According to optB86b-vdW, 6-layer WS₂ with AbA BcB AbA BcB CaC AbA stacking (site order: bottom to top, uppercase = anion) (remark: not checked against measurements) has a lattice constant (fixed at the monolayer value) of 3.168 angstrom, a potential step (top vacuum minus bottom vacuum) of -172.6 mV and a vertical 2D polarization (up is positive) of -1.528 pC/m. According to LDA, a ZrSSe/HfSe₂ van der Waals bilayer sliding from AbC AbC to AbC BcA stacking, upper ZrSSe layer with Se facing HfSe₂, S facing vacuum and Zr in between (stacking listed bottom to top, anions in uppercase, layers strained to a common in-plane lattice constant) (remark: not checked against measurements) has a unit-cell parameter of 3.666 angstrom. According to r2SCAN+rVV10, a bilayer of GaSe-type Ga2SeTe (Se-Ga-Ga-Te from the bottom) on SnSe2 sliding from AbC AccA to AbC BaaB stacking (sites lettered from the bottom, anions in capitals, strained to a common lattice) (remark: not checked against measurements) has a unit-cell parameter of 3.866 angstrom, an isotropic in-plane strain imposed on the SnSe₂ layer of 1.31 %, a biaxial strain of the GaSe-type Ga2SeTe (Se-Ga-Ga-Te from the bottom) layer of -1.25 %, a magnitude of the electrostatic potential step across a lone GaSe-type Ga2SeTe layer on this lattice of 0.339 V, a Δ(V_vac,top − V_vac,bottom) of -61.7 mV and a switchable out-of-plane polarization P_2D (half the absolute change in dipole per area) of 0.273 pC/m. At the optB86b-vdW level, SnSSe on SnS₂ with the Se plane at the interface (Se-Sn-S upward), sliding from AbC AcB to AbC BaC stacking (stacking listed bottom to top, anions in uppercase, layers strained to a common in-plane lattice constant) (remark: not checked against measurements) shows a unit-cell parameter of 3.709 angstrom, a Δ(V_vac,top − V_vac,bottom) of -40.5 mV and a switchable out-of-plane polarization P_2D (half the absolute change in dipole per area) of 0.179 pC/m. At the r2SCAN+rVV10 level, a bilayer of GaSe-type Ga2SSe (S-Ga-Ga-Se from the bottom) on ZrS2 sliding from AbC AccA to AbC BaaB stacking (stacking listed bottom to top, anions in uppercase, layers strained to a common in-plane lattice constant) (remark: not checked against measurements) shows a unit-cell parameter of 3.670 angstrom, an isotropic in-plane strain imposed on the ZrS₂ layer of -0.18 %, a biaxial strain of the GaSe-type Ga2SSe (S-Ga-Ga-Se from the bottom) layer of 0.16 %, a magnitude of the electrostatic potential step across a lone GaSe-type Ga2SSe layer on this lattice of 0.215 V, a Δ(V_vac,top − V_vac,bottom) of -39.7 mV and a switchable out-of-plane polarization P_2D (half the absolute change in dipole per area) of 0.176 pC/m. According to r2SCAN+rVV10, a stack of 5 MoSe₂ monolayers in AbA/BcB/AbA/BcB/CaC order from the bottom (site order: bottom to top, uppercase = anion) has a lattice constant (fixed at the monolayer value) of 3.302 angstrom, a potential step (top vacuum minus bottom vacuum) of -98.1 mV and a vertical 2D polarization (up is positive) of -0.869 pC/m.